gas-phase dissociative ionization e⁻ + MoO2Cl(NMe2) → MoO2Cl + NMe2⁺ + 2 e⁻ by ωB97M-V//ωB97X-D3(BJ) (remark: not checked against measurements; a ground state's spin is unsure; the ion is taken intact, though it has a lower isomer) → 0 K thermochemical limit for the reaction 12.36 eV
gas-phase dissociative ionization e⁻ + SiMe3(OAc) → SiMe2(OAc)⁺ + CH3 + 2 e⁻ by ωB97M-V//ωB97X-D3(BJ) (remark: not checked against measurements) → 0 K thermochemical limit for the reaction 9.13 eV
gas-phase ion-pair formation e⁻ + B(SiMe3)Cl2 → BCl2⁻ + SiMe3⁺ + e⁻ by CCSD(T)//ωB97X-D3(BJ) (remark: not checked against measurements) → 0 K thermochemical limit for the reaction 8.69 eV
the gas-phase dissociative electron attachment e⁻ + PhSH → Ph⁻ + SH, parent molecule: benzenethiol by r2SCAN-D4//ωB97X-D3(BJ) (remark: not checked against measurements) → 0 K thermochemical limit for the reaction 2.67 eV
gas-phase dissociative electron attachment e⁻ + Ir(acac)3 → Ir(acac)2⁻ + acac, acac: acetylacetonato by ωB97M-V//ωB97X-D3(BJ) (remark: not checked against measurements) → 0 K thermochemical limit for the reaction 2.36 eV
gas-phase dissociative electron attachment e⁻ + SnHMe → SnMe⁻ + H by ωB97M-V//ωB97X-D3(BJ) (remark: not checked against measurements) → 0 K thermochemical limit for the reaction 1.77 eV
the gas-phase ion-pair formation e⁻ + SnCl2(OH2) → SnCl(OH2)⁺ + Cl⁻ + e⁻ by ωB97M-V//ωB97X-D3(BJ) (remark: not checked against measurements) → 0 K thermochemical limit for the reaction 6.87 eV
gas-phase dissociative electron attachment e⁻ + Mo(NCMe) → Mo⁻ + MeCN, NCMe: acetonitrile by B2GP-PLYP-D3(BJ)//ωB97X-D3(BJ) (remark: not checked against measurements) → 0 K thermochemical limit for the reaction 0.16 eV
electron-induced ion-pair dissociation of gaseous Rh(SiH₃)(CO)₂ into SiH₃⁺ and Rh(CO)₂⁻ by CCSD(T)//ωB97X-D3(BJ) (remark: not checked against measurements) → 0 K thermochemical limit for the reaction 8.87 eV
the gas-phase dissociative ionization e⁻ + CH2OH → HCHO⁺ + H + 2 e⁻, parent molecule: hydroxymethyl radical by PBE0-D3(BJ)//ωB97X-D3(BJ) (remark: not checked against measurements) → 0 K thermochemical limit for the reaction 12.02 eV
gas-phase ion-pair formation e⁻ + Si(NMe2)(OH) → Si(NMe2)⁺ + OH⁻ + e⁻ by r2SCAN-D4//ωB97X-D3(BJ) (remark: not checked against measurements) → 0 K thermochemical limit for the reaction 9.93 eV
gas-phase dissociative ionization e⁻ + Ta(NEt2) → Ta + NEt2⁺ (rearranged) + 2 e⁻ by r2SCAN-D4//ωB97X-D3(BJ) (remark: not checked against measurements; an atom's spin-orbit lowering may be too small) → 0 K thermochemical limit for the reaction 8.91 eV
dissociative electron attachment to gas-phase RhCl(NH₂) yielding Rh(NH₂)⁻ + Cl by ωB97M-V//ωB97X-D3(BJ) (remark: not checked against measurements; a ground state's spin is unsure; spin-contaminated) → 0 K thermochemical limit for the reaction 2.69 eV
the gas-phase dissociative ionization e⁻ + MoO2H → MoO2 + H⁺ + 2 e⁻ by ωB97M-V//ωB97X-D3(BJ) (remark: not checked against measurements) → 0 K thermochemical limit for the reaction 16.48 eV
the gas-phase dissociative electron attachment e⁻ + Sn(CF3) → Sn + CF3⁻ by CCSD(T)//ωB97X-D3(BJ) (remark: not checked against measurements; an atom's spin-orbit lowering may be too small) → 0 K thermochemical limit for the reaction 0.53 eV
loss of neutral NCO on electron ionization of gas-phase Al(NCO) to leave Al⁺ and 2 free electrons by CCSD(T)//ωB97X-D3(BJ) (remark: not checked against measurements) → 0 K thermochemical limit for the reaction 11.26 eV